Crystal  Symmetry  Case  Theory  Remark  Result
hydrolytic cleavage of the indium–arsenic bond of the InAs model compound In(OH)<sub>2</sub>(H<sub>2</sub>O)-AsH<sub>2</sub> by H2O in an aqueous medium  -  4 extra explicit H2O, pure water, hydrolysis reaction  ωB97M-V/SMD//B3LYP-D4  this method missed its lab check; the change with temperature is unreliable; the metal has fewer neighbors than in many solids, so may react far more easily than its film; the metal may hold too few waters; ωB97M-V's barriers on metals are below measured ones  free energy of activation ΔG<sub>act</sub> (80 °C, max. rise from reactants or any prior minimum) 105.5 kJ/mol; log10 of the Eyring rate constant per bond (s⁻¹) in pure water at 80 °C -2.7; free energy of activation ΔG<sub>act</sub> (160 °C, max. rise from reactants or any prior minimum) 122.8 kJ/mol; log10 of the Eyring rate constant per bond (s⁻¹) in pure water at 160 °C -1.9
anatase TiO<sub>2</sub>:Cl (I41/amd) with Cl_O on 3.12% of O sites, 1.8×10²¹ cm⁻³  -  periodic array of neutral dopants, at the undoped r2SCAN lattice, site symmetry m  DFT (r2SCAN)  the same calculation in HSE06 missed its lab check  relative change in optical effective mass due to spin-orbit coupling for the undoped host with rigid bands at the same electron density 0.0 %
molybdenum (211) surface, bare before adsorption, with 12.4 × 10¹⁴ N atoms/cm² adsorbed  -  simulation cell with a 0.97 nm² cross-section parallel to the surface  r²SCAN+rVV10  a rebuilt layer, which a real surface needn't reach; r2SCAN+rVV10's magnetism here may be an artefact  mean net atomic charge (Bader) of added N with 3 Mo neighbors -1.25 e; mean N-Mo bond length for added N bonded to 3 Mo 1.994 angstrom
gaseous FeH  -  name: iron monohydride  binary-encounter-Bethe (BEB) theory on G0W0 levels//ωB97X-D3(BJ)  not checked against measurements  total electron-impact ionization cross section at 50 eV 4.78 Å²; total electron-impact ionization cross section at 70 eV 5.06 Å²; total electron-impact ionization cross section at 100 eV 5.11 Å²; total electron-impact ionization cross section at 200 eV 4.49 Å²; total electron-impact ionization cross section at 500 eV 2.97 Å²; total electron-impact ionization cross section at 1000 eV 1.90 Å²
monoclinic hafnium dioxide  P2<sub>1</sub>/c  tantalum–hydrogen complex (Ta<sub>Hf</sub>–H<sub>i</sub>), M<sub>tot</sub> = 0 μ_B at q = +2, M<sub>tot</sub> = 1 μ_B at q = +1, metastable state at q = +1  DFT (r2SCAN)  one charge is never the lowest (negative U); the pair isn't bound at some charges; from an extrapolated curve; such barriers missed their lab check, and real ones can be far lower  classical electron capture barrier at charge +2 from the configuration coordinate diagram 0.01 eV; ΔE<sub>b</sub> for e⁻ capture (Marcus), initial charge state +2 0.00 eV
GaN  P63mc  ordered alloy with Al on 1 of 6 Ga sites, wurtzite structure, neutral Ga5AlN6 cell of symmetry P31m  DFT (r2SCAN)  good to about 1 Å³  (V<sub>alloy</sub> − V<sub>host</sub>) per Al atom -2.1 Å³
antiferrodistortive strontium titanium oxide  -  substitutional chromium impurity at the titanium site (Cr<sub>Ti</sub>), charge +1, spin 1/2, about C1 symmetry, nucleus: Cr with 6 O at 1.75 to 2.11 Å, part of the defect and with the most spin  hybrid DFT (HSE06)  transition-metal guests' couplings missed their lab check; some of the distortion may be the host's own; the orbital term is left out, and may be large  weakest principal component of the chromium-53 hyperfine interaction -2.03 MHz; ⁵³Cr principal hyperfine coupling constant (intermediate in magnitude) 5.91 MHz; ⁵³Cr hyperfine tensor eigenvalue with the largest absolute value 80.9 MHz; core spin-polarisation contribution to the ⁵³Cr Fermi contact term 58.2 MHz
gas-phase formation of Sc(C<sub>2</sub>H<sub>5</sub>)<sub>3</sub> and Zn(C<sub>2</sub>H<sub>5</sub>)Cl from Sc(C<sub>2</sub>H<sub>5</sub>)<sub>2</sub>Cl and Zn(C<sub>2</sub>H<sub>5</sub>)<sub>2</sub> via ligand exchange  -  -  r²SCAN-D4//ωB97X-D3(BJ)  not checked against measurements  enthalpy of reaction at 298 K 77.7 kJ/mol
amorphous indium zinc oxide with an atomic In:Zn ratio of 1:3  -  O atom (bonded to 4 Zn; 4.00 Å from the defect) at an O vacancy (charge +2; the missing O was bonded to 4 Zn; nearest metals Zn at 1.5 Å, Zn at 1.9 Å, Zn at 2.8 Å, Zn at 2.9 Å and Zn at 3.0 Å)  DFT (r2SCAN)  such values missed their lab check; a learned potential made the glass; includes a lasting rearrangement of the glass  ¹⁷O quadrupole coupling constant (C_Q) -2.94 MHz; electric field gradient asymmetry parameter 0.88
OH-terminated amorphous Al<sub>2</sub>O<sub>3</sub> (7.2 OH nm⁻²)  -  C atom (in C16H41N4Ta; bonded to 3 H and C; one of 9 alike) of reacted Ta(NtBu)(NEt2)3 (turned into C16H41N4Ta (with H2 from the slab, on O)), surface coverage 0.45 nm⁻²  r²SCAN ΔSCF on r²SCAN+rVV10 geometries  its lab check passed, but had no case like this; one small patch, and a learned potential made the glass; the surface is metastable, as it has a lower form; other products may be lower  C 1s BE (vs. E<sub>vac</sub> of the adsorbate-free surface, one-point calibration to experiment) 289.75 eV
amorphous gallium zinc oxide with an atomic Ga:Zn ratio of 1:1  -  O atom (bonded to 1 Ga and 2 Zn at 1.82 to 1.94 Å) (the higher in coupling of 2 such), pristine, quenched model 5  DFT (r2SCAN)  such values missed their lab check; a learned potential made the glass  ¹⁷O quadrupole coupling constant (C_Q) 5.31 MHz; electric field gradient asymmetry parameter 0.61
Ag substituted for Al at the (211) twin boundary of the θ phase CuAl<sub>2</sub>  -  boundary loaded with 2.71 solute atoms per nm²  LAK + Landauer transport  the same calculation in r2SCAN missed its lab check on pure metals' clean boundaries; may include another fault beside the boundary; may not be converged  excess specific resistance relative to the clean boundary 0.272 fΩ m²; ASR (area-specific resistance) 1.22 fΩ m²; mean electron reflection probability 53.2 %; area-normalized Landauer conductance 0.4363 ×10¹⁵ S/m²
gaseous Fe(CO)3(OH2)  -  name: aquatricarbonyliron  G0W0@ωB97X-D3(BJ)//ωB97X-D3(BJ)  not checked against measurements  ionization energy of occupied level 1, counted from the highest, degenerate levels grouped 6.9 eV; ionization energy of occupied level 2, counted from the highest, degenerate levels grouped 7.1 eV; ionization energy of occupied level 3, counted from the highest, degenerate levels grouped 7.6 eV; ionization energy of occupied level 4, counted from the highest, degenerate levels grouped 8.2 eV; ionization energy of occupied level 5, counted from the highest, degenerate levels grouped 8.5 eV; ionization energy of occupied level 6, counted from the highest, degenerate levels grouped 13.8 eV
lone Au adatom on biaxially stretched single-layer MoS<sub>2</sub> (3% tensile strain)  -  -  transition-state theory on PBEsol  the same calculation in r2SCAN+rVV10 missed its lab check on barriers; the prefactor is assumed, and may be tenfold off; only a scale, as the barrier is under 3 kT  single-path hopping rate in the most favourable direction at 25 °C 1.3e+12 s⁻¹; single-path hopping rate in the most favourable direction at 100 °C 2.2e+12 s⁻¹; single-path hopping rate in the most favourable direction at 250 °C 4.5e+12 s⁻¹; single-path hopping rate in the most favourable direction at 400 °C 7e+12 s⁻¹
fluorinated anatase TiO2(101), with 5.2 terminal F and 5.2 bridging F per nm², after adsorbing 0.9 HF per nm²  -  simulation cell with a 1.16 nm² cross-section parallel to the surface  HSE06//r²SCAN+rVV10  -  vacuum level offset between the modified and unmodified surfaces (modified minus unmodified), referenced to the bulk-like region of the slab -0.05 eV
reactant complex (RC) for the ligand-exchange reaction Ga(C<sub>2</sub>H<sub>5</sub>)(CH<sub>3</sub>)<sub>2</sub> + Zn(C<sub>2</sub>H<sub>5</sub>)<sub>2</sub> → Ga(C<sub>2</sub>H<sub>5</sub>)<sub>2</sub>(CH<sub>3</sub>) + Zn(C<sub>2</sub>H<sub>5</sub>)(CH<sub>3</sub>) in the gas phase  -  multiplicity = 1  r²SCAN-D4//ωB97X-D3(BJ)  not checked against measurements  ΔH(298 K) relative to separated reactants -34.7 kJ/mol
amorphous multicomponent oxide with In, Ga and Zn cations in a mole ratio of 2:1:3  -  O atom (neighbours Zn at 2.02 Å (which has 5 O), Ga at 2.07 Å (5 O), In at 2.15 Å (5 O), In at 2.25 Å (6 O)), defect-free, melt-quenched sample 2, broadened by 1 eV, energy scale aligned to the experimental peak of ZnO  LAK with a full core hole on r²SCAN geometries  such values missed their lab check; a learned potential made the glass  E<sub>onset</sub> (O K-edge, σ = 0.25 Mb) 531.74 eV; E<sub>centroid</sub> (O K-edge XAS, 528–548 eV) 538.32 eV; oxygen K-edge absorption peak energy (1st of 3 peaks) 534.5 eV; energy of the 2nd of 3 maxima in the oxygen K-edge X-ray absorption spectrum 537.9 eV; position of the 3rd of 3 oxygen K-edge X-ray absorption peaks 541.3 eV
thermal ALD of NiAl on Al-terminated NiAl(100) from NiCp(NO), then Al(CH3)2Cl, then H2  -  doses: 10 Pa for 2 s then 100 Pa for 10 s then 100 Pa for 10 s, with 5 s purges  a mean-field microkinetic model on optB88-vdW//rev-vdW-DF2 (worse than guessing on published processes)  this model missed its lab check; growth from the precursor alone may be false; the precursor already loosens a ligand as it lands; the model has no sink for the precursor's carbon, so any that stays limits growth; saturation is unsure, as dense layers rebuild the surface; no growth of NiAl, with solid AlN favoured; that may be false, as this functional puts deposition too far uphill; the co-reactant alone keeps depositing its own metal  net GPC (Al, 300 °C) 0.41 atoms/nm²; net GPC (Ni, 300 °C) 0.00 atoms/nm²
arsenic vacancy near the interface between Al<sub>2</sub>O<sub>3</sub> and In-terminated InAs(001)  -  8.2 Å into the InAs from interface 2, the lower cation-terminated (001) face of InAs against Al2O3, at a site bonded to 4 In  hybrid DFT (HSE06)  one site in one model; one charge is only metastable; this method missed its lab check; includes rebonding  vertical transition level relative to the valence band maximum of InAs, q = +2 → +1 0.47 eV; E<sub>relax</sub> after vertical transition (+2 → +1) 0.77 eV; total mass-weighted displacement, +2/+1 12.7 amu^½ Å
2H-molybdenum(IV) selenide  P6<sub>3</sub>/mmc  substitutional cadmium impurity at the molybdenum site (Cd<sub>Mo</sub>)  DD-RSH-CAM  a charge may not be stable  maximum stable charge state 1 e; minimum stable charge state -2 e
reaction Ir(MeCp)(chd)* → Ir(chd)* + (MeCp)* on Ir(211) precovered with 7.7 CO per nm²  -  1.82 nm² cell, chd: 1,3-cyclohexadiene  RPBE//rev-vdW-DF2  it binds differently on the clean surface  coverage-induced shift of the transition-state energy from its clean-surface value, both relative to the gas phase 4.88 eV
Si<sub>2</sub>N<sub>2</sub>O (disilicon dinitride oxide)  -  primary O recoil, Si2N2O-type structure (a > b > c), 2 Si neighbours, 200 atoms, 0 K, knock-on launched ≈3° from one of its bond directions, towards that neighbour, 3° off the nearest bonded-neighbour direction, 84° to the c axis, 0.1 Å impact parameter with the Si atom 1.6 Å ahead  r²SCAN molecular dynamics  -  highest kinetic energy reached by any atom except the primary knock-on atom after a recoil of 11.9 eV 7.3 eV; highest kinetic energy reached by any atom except the primary knock-on atom after a recoil of 14.3 eV 9.0 eV; highest kinetic energy reached by any atom except the primary knock-on atom after a recoil of 17.2 eV 11.3 eV; highest kinetic energy reached by any atom except the primary knock-on atom after a recoil of 20.6 eV 13.9 eV; highest kinetic energy reached by any atom except the primary knock-on atom after a recoil of 24.8 eV 17.2 eV; highest kinetic energy reached by any atom except the primary knock-on atom after a recoil of 29.7 eV 21.1 eV
Cl transfer from adsorbed SiClI to the Mo/Si-terminated tetragonal MoSi<sub>2</sub>(110) surface to give SiI* and Cl*  -  -  harmonic transition-state theory on r²SCAN+rVV10//rev-vdW-DF2  the same calculation in rev-vdW-DF2 missed its lab check on barriers  log10 k<sub>fwd</sub> (s⁻¹) at 200 °C 8.3; log10 k<sub>fwd</sub> (s⁻¹) at 300 °C 9.1; log10 k<sub>fwd</sub> (s⁻¹) at 400 °C 9.6; base-10 logarithm of the per-site reverse rate constant in s⁻¹ at 300 °C and unit coverages 6.6
the gas-phase oxygen transfer Pt(CH2CHCH2)2 + N2O → PtO(CH2CHCH2)2 + N2  -  -  transition-state theory with Eckart tunneling on PBE0-D3(BJ)//ωB97X-D3(BJ)  the same calculation in ωB97M-V missed its lab check on rates; a far lower saddle may exist  log10 k<sub>HPL</sub> at 100 °C (k in cm³/molecule/s) -42.2; log10 k<sub>HPL</sub> at 200 °C (k in cm³/molecule/s) -35.8; log10 k<sub>HPL</sub> at 300 °C (k in cm³/molecule/s) -31.6; log10 k<sub>HPL</sub> at 400 °C (k in cm³/molecule/s) -28.7